Calculated properties

## L12 NiPt3 [Pm-3m]
HISS results
remark: doubtful
net spin moment: 0.71 μB/atom